{"formula": "LaYMg2Au4", "sg": "R-3m", "xc": "r2SCAN", "permittivity at 633 nm (ε1)": -8.5, "permittivity at 633 nm (ε2)": 11}